Computed values

[r²SCAN] CrN (space group Pm-3m): density ρ = 5.88 g/cm³, cohesive energy = 4.35 eV atom⁻¹, DOS at the Fermi level = 0.388 per eV per atom; vs experimental value: CrN (NaCl type, Fm-3m): cohesive energy = 5.14 eV per atom; CrN (cubic, Fm-3m): density = 6.14 g/cm³ (theoretical)
[r²SCAN] SrGa2Sn3 (space group Pnma): density ρ = 5.62 g/cm³, decomposition energy ΔE_d (compound minus competing phases) = 40 meV/atom, cohesive energy = 3.19 eV atom⁻¹
[r2SCAN+rVV10] Cr (space group Im-3m), no spin: density ρ = 7.68 g/cm³, cohesive energy = 3.51 eV atom⁻¹, DOS at the Fermi level = 0.58 per eV per atom; vs experimental value: Cr (Im-3m): density = 7.18 g/cm³ (293 K); Cr (bcc, Im-3m): cohesive energy = 95 kcal/mol (heat of sublimation)
[r²SCAN] K2LiCr3H12 (space group Pmna): density ρ = 2.23 g/cm³, cohesive energy = 2.51 eV atom⁻¹
[r²SCAN] Sc2GaN3 (space group P63mc): density ρ = 4.78 g/cm³, decomposition energy ΔE_d (compound minus competing phases) = 161 meV/atom, cohesive energy = 5.72 eV atom⁻¹
[r²SCAN] YCuS2 (space group P3m1): density ρ = 4.44 g/cm³, decomposition energy ΔE_d (compound minus competing phases) = 5 meV/atom, cohesive energy = 5.08 eV atom⁻¹
[r²SCAN] Au3IrOF4 (space group P-3): density ρ = 10.86 g/cm³, decomposition energy ΔE_d (compound minus competing phases) = 34 meV/atom, cohesive energy = 3.57 eV atom⁻¹, DOS at the Fermi level = 0.23 per eV per atom
[r2SCAN+rVV10] InSnSiSb (space group Pc): density ρ = 5.11 g/cm³, decomposition energy ΔE_d (compound minus competing phases) = 49 meV/atom, cohesive energy = 3.48 eV atom⁻¹
[r2SCAN+rVV10] HgGeSb2 (space group I-42d): density ρ = 6.92 g/cm³, decomposition energy ΔE_d (compound minus competing phases) = 97 meV/atom, cohesive energy = 2.50 eV atom⁻¹, DOS at the Fermi level = 0.02 per eV per atom
[r²SCAN] HoMnFeGaC (space group C2/m): density ρ = 8.10 g/cm³, decomposition energy ΔE_d (compound minus competing phases) = 47 meV/atom, DOS at the Fermi level = 0.41 per eV per atom
[r²SCAN] CrB (space group Cmcm): density ρ = 6.31 g/cm³, decomposition energy ΔE_d (compound minus competing phases) = 7 meV/atom, cohesive energy = 5.26 eV atom⁻¹, DOS at the Fermi level = 0.53 per eV per atom; vs experimental value: density = 6 g/cm³
[r2SCAN+rVV10] CuTiS2 (space group Pmn21): density ρ = 4.53 g/cm³, decomposition energy ΔE_d (compound minus competing phases) = 91 meV/atom, cohesive energy = 4.91 eV atom⁻¹, DOS at the Fermi level = 0.35 per eV per atom
[r2SCAN+rVV10] K3CaY3Te7 (space group R3m): density ρ = 4.48 g/cm³, cohesive energy = 4.20 eV atom⁻¹
[r²SCAN] Rb4Ho4TcGe (space group P21/m): density ρ = 3.98 g/cm³, decomposition energy ΔE_d (compound minus competing phases) = 82 meV/atom, DOS at the Fermi level = 0.65 per eV per atom
[r²SCAN] SrZr2VN5 (space group P21/m): density ρ = 5.77 g/cm³, decomposition energy ΔE_d (compound minus competing phases) = 76 meV/atom, cohesive energy = 6.11 eV atom⁻¹, DOS at the Fermi level = 0.12 per eV per atom
[r²SCAN] Ca4ZrO6 (space group R-3c), no spin: density ρ = 3.82 g/cm³, cohesive energy = 6.08 eV atom⁻¹